Calculated properties

Compound, Symmetry, Case, Method, Remark, Result
Hf5N4, R-3m, -, r2SCAN meta-GGA, -, lattice constant a 3.190 Å; lattice constant c 39.40 Å
(101)-oriented PtRh4Ta5 surface, P4/mmm, 11.2 Å slab, BEEF-vdW, -, work function 4.4 eV
D019 InNi3, -, "Pd at the Ni position, 1/18 substitution", vdW-DF-C09, doubtful: it includes the strain energy of another functional's geometry, substitution energy -0.3 eV
(110)-oriented Bi2In6Au surface, P2/m, 7.6 Å slab, r2SCAN+rVV10, doubtful: it includes the strain energy of another functional's geometry, surface energy 0.5 J/m2